Within HSE, tetragonal Au3Cd4 [I4/mmm] is found to have a calculated band gap of 0.0 eV.
tetragonal CuIn2AsSe2 [I-4m2] was studied in r²SCAN-L, where its formation energy equals -0.4 eV/atom.
tetragonal CoPtAgAl3 [I4/mmm] (using the CoNiAgAl3 cell parameters) was studied in r²SCAN, where its net magnetic moment equals 0.2 μB/atom.
Within PET-OMat-S (machine-learned potential), monoclinic ordered Hf2PdAs0.75P0.25 [Cm] is found to have a lowest optical phonon at the zone centre (negative if imaginary) of 56.49 cm⁻¹.
Within DFT-LDA, trigonal ordered In0.875Ga0.125Se0.5S0.5 [P3m1] (under biaxial strain of +1.5% in the (0001) plane) is found to have a calculated smallest direct gap of 0.261 eV.
tetragonal Ba2SrHf3O9 [P4/mmm] (under an applied pressure of 1.5 GPa) was studied in HSE06@PBE, where its calculated band gap equals 5.4 eV.
Within GGA-PBEsol, L12 Fe3Al [Pm-3m] (remark: doubtful) is found to have a mean Fermi velocity of 2.730 10⁵ m/s.
Within HSE, β′-TaRu (under biaxial strain of -1% in the (100) plane) is found to have a calculated band gap of 0.0 eV.
Within r²SCAN, trigonal PbZnS2O8 [P-3] is found to have a formation energy of -1.6 eV/atom.
trigonal CdZn5S5Se [P3m1] was studied in GGA-PBEsol (remark: doubtful), where its static dielectric constant equals 9.
Within r²SCAN, orthorhombic Ti7In [Cmmm] (under an applied pressure of 3 GPa) is found to have a lattice constant a of 6.045 Å, a lattice constant b of 11.89 Å, a lattice constant c of 3.851 Å, a density of 5.396 g/cm³, a mean distance to the nearest neighbour of 2.811 Å and a mean distance from the Ti site to its first shell of neighbours of 3.023 Å.
Within r²SCAN, orthorhombic Sr2Ta2O7 [Cmc21] (+0.75% strain applied along the [010] axis) is found to have a calculated smallest direct gap of 3.416 eV. In experiments on unstrained Sr2Ta2O7 (Cmcm), the band gap is 4.6 eV (powder).
Within r²SCAN+SOC, cubic UNi4Zn [F-43m] (+2.4% (001) biaxial strain, out-of-plane dimension fixed) is found to have a density of states within about 0.2 eV of the Fermi level of 1.335 states/eV per atom, an energy relative to the unstrained cell of 18.11 meV/atom and a mean in-plane stress, positive in tension of 8.553 GPa.
Within r²SCAN, K2Au2HfTe4 [C222] is found to have a hole mass (harmonic mean over directions) of 0.572 m_e and a median energy of the optical transitions of 3.651 eV.
tetragonal PuO2 [I41/amd] was studied in PBEsol+SOC (remark: doubtful), where its density of states within about 0.2 eV of the Fermi level equals 1.283 states/eV per atom.
rhombohedral perovskite LaAlO3 was studied in LAK (remark: doubtful), where its hole mass (harmonic mean over directions) equals 1.647 m_e.
Within PET-OMAD-S (machine-learned potential), HfZrSn2As2 [P4mm] is found to have a volume of 21 Å³/atom.
Within rVV10, C3H9ClSi [P21/m] (at 1 GPa) (remark: doubtful) is found to have a hole mass (harmonic mean over directions) of 1.662 m_e.
tetragonal ordered PbS0.8Se0.2 [I4/m] was studied in PET-OMat-S (machine-learned potential), where its formation energy equals -0.6 eV/atom.
Within rev-vdW-DF2, rhombohedral Bi2S2Se [R-3m] is found to have a lowest optical phonon at the zone centre (negative if imaginary) of 44.32 cm⁻¹.
orthorhombic Fe3CuPtNi7 [Pmmm] was studied in SevenNet-0 (machine-learned potential), where its formation energy equals 0.0 eV/atom.
Within BEEF-vdW, monoclinic La2Mo2C3 [C2/m] is found to have a density of states within about 0.2 eV of the Fermi level of 0.441 states/eV per atom.
Within r²SCAN, rock salt CdTe [Fm-3m] (under biaxial strain of +0.75% in the (111) plane) is found to have a density of states within about 0.2 eV of the Fermi level of 0.413 states/eV per atom, a mean Fermi velocity of 5.008 10⁵ m/s, an energy relative to the unstrained cell of 0.552 meV/atom and a mean in-plane stress, positive in tension of 0.586 GPa.
Within rVV10, C8H8P2Se2 [C2/c] (at 3 GPa) is found to have a lattice constant a of 9.538 Å, a lattice constant b of 13.08 Å, a lattice constant c of 9.181 Å, a density of 2.433 g/cm³, a mean distance to the nearest neighbour of 1.294 Å and a mean distance from the P site to its first shell of neighbours of 1.425 Å.